First-principles data

Pt(110)/trigonal La2O3(0001), lattice match 3 was studied in r2SCAN+rVV10, where its shortest distance across the interface equals 2.07 Å and its interfacial dipole shift equals 1.53 eV.
InAs(110)/cubic BN(110) was studied in r2SCAN+rVV10, where its work of separation per unit area equals 0.501 J m-2, its shortest distance across the interface equals 2.24 Å and its interfacial dipole shift equals -0.823 eV.
Cs2PtCl6(100)/monoclinic BiVO4(010) was studied in r2SCAN+rVV10, where its work of separation per unit area equals 0.199 J m-2, its shortest distance across the interface equals 3.08 Å and its interfacial dipole shift equals -0.440 eV.
Within DFT (r2SCAN), Zr6C5 (C2/m) is found to have an enthalpy of formation of -0.97 eV/atom.
the CoAl2O4(110)/ZnAl2O4(110) heterojunction was studied in r2SCAN+rVV10 with HSE06 band edges, where its E_v(CoAl2O4) - E_v(ZnAl2O4) equals 1.31 eV and its E_c(CoAl2O4) - E_c(ZnAl2O4) equals 0.357 eV.
Within r2SCAN+rVV10, SrMg2Sb2(0001)/Bi2Se3(0001), lattice match 2 is found to have a work of separation per unit area of 0.409 J m-2, a shortest distance across the interface of 2.70 Å and an interfacial dipole shift of -0.569 eV.
Within r2SCAN+rVV10 with HSE06 band edges, the HfPdSn(110)/TiO2(110) [P4_2/mnm] heterojunction is found to have an E_v(HfPdSn) - E_v(TiO2) of 2.81 eV and an E_c(HfPdSn) - E_c(TiO2) of 0.0196 eV.
Within r2SCAN with HSE06 band edges, amorphous SiO2 covered by VW (remark: a learned potential made the glass; doubtful) is found to have a hole barrier height of 5.17 eV.
the Ca4Sb2O(001)/WSe2(0001) heterojunction was studied in r2SCAN+rVV10 with HSE06 band edges, where its E_v(Ca4Sb2O) - E_v(WSe2) equals 0.825 eV and its E_c(Ca4Sb2O) - E_c(WSe2) equals 0.774 eV.
Within r2SCAN+rVV10 with HSE06 band edges, Fd-3m LuIr2(110) on Pca21 ZrO2(110), fit 2 (remark: this method failed a lab check: a barrier's change between two metals on one substrate) is found to have an electron barrier height of 1.58 eV and a hole barrier height of 3.93 eV.
Within r2SCAN+rVV10, As2Te3(001)/TiO2(112) [I4_1/amd] is found to have a work of separation per unit area of 0.242 J m-2, a shortest distance across the interface of 2.89 Å and an interfacial dipole shift of -0.622 eV.
monolayer MoS2 on ZrTe2 was studied in r2SCAN+rVV10, where its work per unit area to rigidly separate the interface equals 0.268 J m-2, its height of the monolayer above the substrate surface equals 3.49 Å, its contact work function equals 5.04 eV and its vacuum level shift on adding the 2D layer equals 0.0116 eV.
Bi2OS2(001)/BaSrTi2O6(110) [perovskite (100)] was studied in r2SCAN+rVV10, where its work of separation per unit area equals 1.23 J m-2, its shortest distance across the interface equals 2.60 Å and its interfacial dipole shift equals -0.0598 eV.
Within DFT (r2SCAN), Ti8ON3 (Immm) is found to have a D_calc of 4.98 g/cc, an energy relative to the most stable decomposition products of 8 meV/atom, an atomisation energy per atom of 6.14 eV/atom and a density of states at the Fermi level of 0.47 per eV per atom.
amorphous ZrO2 covered by Nb3Ta was studied in r2SCAN with HSE06 band edges (remark: a learned potential made the glass; doubtful), where its hole barrier height equals 3.98 eV.
Within r2SCAN+rVV10, LaCuOSe(102)/SrTiO3(100) is found to have a work of separation per unit area of 1.42 J m-2, a shortest distance across the interface of 1.95 Å and an interfacial dipole shift of -0.465 eV.